Calculated properties

formula & symmetry & case & theory & remark & result \\
\hline
ZnAl6 & R-3m & neutral aluminum vacancy (site 1 of 3), supercell size: 28 atoms, chemical potential limit: Al-rich & DFT (LDA) & doubtful: it includes the strain energy of another functional's geometry & E_form 0.95 eV \\
pyrochroite H2MnO2 & P-3m1 & two-dimensional structure, 3 monolayers & LDA+U & not the ground state & cleaving energy 0.92 J/m2 \\
Cs2AgInBr3Cl3 & Fmm2 & - & DFT-PBEsol & - & average electron effective mass 0.20 mₑ \\
As2Se3 & C2/m & two-dimensional structure, 1 layer thick & r2SCAN+D3(BJ) & - & VBM depth below vacuum 5.22 eV \\
AgHf2Sb3 & P-4m2 & yttrium on the hafnium site, 1-in-8 replacement & DFT-PBEsol & - & cell length a 3.981 Å; c-axis lattice parameter 8.510 Å; ⟨d⟩ from the doped site to its 9 NNs 3.093 Å; volumetric strain based on volume per atom 1.820 % \\
ordered Ga0.8Al0.2Bi(100) surface & Imm2 & film thickness 6.7 Å & PET-OMat-S (machine-learned potential) & - & surface energy per unit area 0.33 J/m2 \\
Sb4As3Br3 & C2/m & two-dimensional structure, 2 monolayers & optB86b-vdW & - & DOS within ~0.2 eV of E_F 0.137 states/eV per atom \\
YVO4(110) surface & I41/amd & film thickness 7.5 Å & LDA+U & - & VBM depth below vacuum 7.58 eV \\
SnGe2S3 & P3m1 & neutral germanium vacancy (site 2 of 2), 24-atom supercell & DFT-PBEsol & - & mean radial displacement of the defect's first coordination shell (positive outward) 0.095 Å; maximum host-atom displacement 0.254 Å \\
Cs2Rb3KBr6 & Cmmm & - & DFT (LDA) & - & average electron effective mass 0.29 mₑ \\
Ta2W2TiC5(110) surface & I4/mmm & film thickness 8.8 Å & DFT (r2SCAN) & - & DOS within ~0.2 eV of E_F 0.422 states/eV per atom \\
SnSi2C3 & P3m1 & neutral carbon on the silicon site (site 2 of 2), 24-atom supercell, referenced to the pure elements & MS2 & doubtful: it includes the strain energy of another functional's geometry & E_form 5.11 eV \\